Simulation summary

Compound; Symmetry; Case; Functional; Remark; Formation energy per atom [eV per atom]; measured
AgH3NBr; P2_1/m, #11; -; PET-OMat-S (machine-learned potential); -; -0.46; -
V3W3Mo2; Immm, #71; -; DFT (PBEsol); -; -0.10; -
La2Y2LuP5; C2/m, #12; -; DFT-LDA; doubtful: it includes the strain energy of another functional's geometry; -1.56; -
Co4CuPt3Ni6; P1; -; hybrid DFT (HSE06); doubtful: it includes the strain energy of another functional's geometry; -0.19; -
ditungsten boride; I4/mcm, #140; -; DFT (r2SCAN); -; -0.26; formation enthalpy = -65.3 kJ/mol, or -0.226 eV/atom (tetragonal C16 CuAl2-type, 298 K)
Hf2NbPd15Si3; Cmmm, #65; -; DFT (r2SCAN); -; -0.72; -
monoclinic WO3; P21/c; -; hybrid DFT (HSE06); doubtful: it includes the strain energy of another functional's geometry; -2.12; formation enthalpy = -836.8 kJ/mol (298 K, summed from stepwise oxidation enthalpies)
WMoSe2Te2; Cm, #8; 2D form, 1 layer thick; MACE-MPA-0+D3(BJ) (machine-learned potential); -; -0.30; -